## zinc-blende AlP, I_{P}
r2SCAN meta-GGA results
distance from the I atom to its nearest neighbour, Al (charge +1): 2.75 Å
displacement of the I atom from the lattice site (charge +1): 0.10 Å
distance from the I atom to its nearest neighbour, Al (charge 0): 2.73 Å
displacement of the I atom from the lattice site (charge 0): 0.10 Å